DFT results

- calcium tungsten oxide (Ca2W3O8) in Cm, #8: r2SCAN+U m*h,b 1.3 m_0, mh* (7° from c) 5.7 m_0, m* of holes at 7° from the normal to (100) 49 m_0
- ZnTeO4 in Pbcn: r2SCAN m*h,b 0.81 m_0, hole mass along the a-axis 2.0 m_0, c-axis hole mass mh,c 9.7 m_0
- rubidium potassium silver oxide (RbK2AgO) in P4/mmm, #123: r2SCAN+rVV10 ab-plane hole mass 14 m_0, c-axis hole mass mh,c 0.61 m_0
- BaAu2Te2 in I41/amd: r2SCAN+rVV10 ab-plane hole mass 0.47 m_0, c-axis hole mass mh,c 0.65 m_0
- rubidium cadmium iron chloride (Rb3Cd2FeCl9) in C2/m, #12: r2SCAN+U+rVV10 hole mass along the a-axis 21 m_0
- Li2PbGeO4 in Pmn21, #31: r2SCAN c-axis hole mass mh,c 0.72 m_0, hole mass along the a-axis 0.83 m_0, m*h,b 48 m_0
- lutetium titanium oxide (Lu2Ti2O7) in P21, #4: r2SCAN m* of holes at 19° from the normal to (001) 2.3 m_0, m*h,b 5.9 m_0, mh* (19° from a) 16 m_0
- Rb4La3YS8 in R-3m: r2SCAN+rVV10 ab-plane hole mass 1.0 m_0, c-axis hole mass mh,c 4.2 m_0
- C4H4MnN8O2 in P21/c, #14: r2SCAN+rVV10 c-axis hole mass mh,c 1.6 m_0, m*h,b 3.1 m_0
- KLi2SbCl6 in R-3: r2SCAN+rVV10 ab-plane hole mass 4.0 m_0, c-axis hole mass mh,c 26 m_0
- C12H17NS2 in P21: r2SCAN+rVV10 m* of holes at 17° from the normal to (001) 5.4 m_0, m*h,b 6.9 m_0
- Li2NiMnTi2O8 in C2/m, #12: r2SCAN+U c-axis hole mass mh,c 1.1 m_0, m*h,b 12 m_0, hole effective mass perpendicular to the bc plane 30 m_0
- KCN4HO5 in Cc, #9: r2SCAN m*h,b 5.4 m_0, m* of holes at 14° from the normal to (100) 11 m_0, mh* (14° from c) 45 m_0
- C14H12Cl2CuN4S2 in P21, #4: r2SCAN+rVV10 m*h,b 3.2 m_0, hole mass 2° off [101] 16 m_0
- Al8O5(BO4)(BO3)3 in C2/m: r2SCAN m*h,b 4.2 m_0
- zinc indium fluoride (ZnIn2F4) in I4/mmm, #139: r2SCAN ab-plane hole mass 0.96 m_0, c-axis hole mass mh,c 5.3 m_0
- CsMn(HSO4)(SO4)·2H2O in P1, #1: r2SCAN+U mh* (16° from a) 4.2 m_0, hole mass 7° off [111] 21 m_0
- Ta2Rh2GaSb in I-42d: r2SCAN ab-plane hole mass 0.55 m_0, c-axis hole mass mh,c 2.3 m_0
- TlAsF4 in C2: r2SCAN m* of holes at 2° from the normal to (001) 1.3 m_0, mh* (2° from a) 12 m_0, m*h,b 12 m_0
- intermetallic Cs2NaBi in Cmcm, #63: r2SCAN+rVV10 c-axis hole mass mh,c 2.5 m_0, hole mass along the a-axis 2.6 m_0, m*h,b 4.3 m_0
- Cs3Hg2CdF9 in P-3m1: r2SCAN ab-plane hole mass 1.0 m_0, c-axis hole mass mh,c 1.1 m_0
- C6H15CdN9O3 in Cc, #9: r2SCAN+rVV10 m*h,b 31 m_0, hole mass 6° off [101] 33 m_0
- cesium tantalum iodide (CsTaI6) in C2/c, #15: r2SCAN+rVV10 hole mass along the a-axis 0.43 m_0, m*h,b 1.9 m_0, mh* (⊥ ab plane) 18 m_0
- scandium indium sulfide (ScIn3S6) in R3, #146: r2SCAN ab-plane hole mass 1.4 m_0, c-axis hole mass mh,c 1.4 m_0
- cesium vanadium oxide (Cs2V2O5) in C2/m, #12: r2SCAN+U m*h,b 5.5 m_0, hole mass along the a-axis 6.3 m_0
- Cs2SrH2Cl2 in I4/mmm: r2SCAN+rVV10 ab-plane hole mass 1.6 m_0
- GdGaGe2O7 in P21/c, #14: r2SCAN hole mass along the a-axis 2.3 m_0, m*h,b 8.4 m_0, mh* (⊥ ab plane) 34 m_0
- barium nickel fluoride (BaNiF5) in Immm, #71: r2SCAN+U hole mass along the a-axis 0.72 m_0, m*h,b 25 m_0
- silver arsenide (Ag2As3) in C2/m, #12: r2SCAN hole mass 2° off [101] 0.39 m_0, m*h,b 0.95 m_0, hole mass 11° off [10−1] 1.3 m_0
- wolframite NiWO4: r2SCAN+U m* of holes at 4° from the normal to (001) 2.7 m_0, m*h,b 7.4 m_0, mh* (4° from a) 8.6 m_0
- thallium iron palladium bromide (TlFe2PdBr8) in Cm, #8: r2SCAN+U+rVV10 mh* (4° from a) 1.9 m_0, m*h,b 2.8 m_0, m* of holes at 4° from the normal to (001) 5.0 m_0
- lithium silver zinc fluoride (LiAgZnF6) in P42nm, #102: r2SCAN ab-plane hole mass 9.2 m_0, c-axis hole mass mh,c 17 m_0